First-principles data

| Crystal | Space group | Case | Theory | Fractional coordination loss 1 − ⟨Z⟩/Z_bulk of the ideal cut (neighbors within 3.1 Å) [%] | Undercoordinated atom fraction (as cut, before relaxation) [%] |
|---|---|---|---|---|---|
| TiSi2 | Cmcm | free-standing 0.95 nm diameter [001] nanowire, 18-atom Ti6Si12 repeat unit | r²SCAN | 28 | 67 |